{"compound": "Ca2PCl", "space_group": "Fd-3m, #227", "method": "HSE06 with spin-orbit coupling", "energy gap E_g from the HSE06 hybrid functional with spin–orbit interaction [eV]": 2.24, "VBM spin splitting (HSE06) [meV]": 0.000, "Rashba parameter at the valence band maximum (HSE06) [eV Å]": 0.00, "HSE06 spin-splitting energy ΔE at the CBM [meV]": 0.000, "Rashba parameter at the conduction band minimum (HSE06) [eV Å]": 0.00, "valley splitting at the valence band maximum (HSE06) [meV]": 0.000}
{"compound": "Ba3S2F2", "space_group": "R-3m, #166", "method": "HSE06 with spin-orbit coupling", "energy gap E_g from the HSE06 hybrid functional with spin–orbit interaction [eV]": 3.78, "VBM spin splitting (HSE06) [meV]": 0.000, "Rashba parameter at the valence band maximum (HSE06) [eV Å]": 0.00, "HSE06 spin-splitting energy ΔE at the CBM [meV]": 0.000, "Rashba parameter at the conduction band minimum (HSE06) [eV Å]": 0.00, "valley splitting at the valence band maximum (HSE06) [meV]": 0.000}